- Ga2O3 [Ia-3]: r2SCAN (remark: doubtful: it includes the strain energy of another functional's geometry) formation energy -2.08 eV atom⁻¹; vs measured: Ga2O3 (C2/m): formation enthalpy = -1080 kJ/mol (298 K)
- orthorhombic AlCaLiP2 [Pmmm]: PET-MAD-S 1.6 (machine-learned potential) formation energy -0.35 eV atom⁻¹
- hexagonal WHfN2 [P-6m2]: PBEsol formation energy -0.99 eV atom⁻¹
- monoclinic Ge5Si7 [Cm]: PBE (remark: doubtful: it includes the strain energy of another functional's geometry) formation energy 0.02 eV atom⁻¹
- orthorhombic NiPtW2 [Pmmm]: PBEsol (remark: doubtful: it includes the strain energy of another functional's geometry) formation energy -0.07 eV atom⁻¹
- hexagonal dimanganese arsenide [P-62m]: SevenNet-0 (machine-learned potential) formation energy -0.19 eV atom⁻¹
- CdZrO2Se [P4/mmm]: PBEsol formation energy -1.79 eV atom⁻¹
- InGaZnO4 [R3m]: optB88-vdW (remark: doubtful: it includes the strain energy of another functional's geometry) formation energy -1.87 eV atom⁻¹
- hexagonal ferric chloride [P63/mcm]: SevenNet-0 (machine-learned potential) (remark: doubtful: it includes the strain energy of another functional's geometry) formation energy -0.75 eV atom⁻¹; vs measured: FeCl3 (R-3): formation enthalpy = -96.4 kcal/mol, or -1.05 eV/atom (291 K)
- tetragonal In8Pd2AuAg [P422]: PBEsol formation energy -0.27 eV atom⁻¹
- NiAs-type RhBi [P63/mmc]: SevenNet-l3i5 (machine-learned potential) formation energy -0.20 eV atom⁻¹
- Sc2InGaO6 [P-3m1]: WC (remark: doubtful: it includes the strain energy of another functional's geometry) formation energy -2.51 eV atom⁻¹